First-principles data

Compound	Space group	System	Functional	N(E) within ~0.2 eV of EF [states/eV per atom]
WMoO6	P4/mmm	at 10 GPa	DFT (PBEsol)	0.073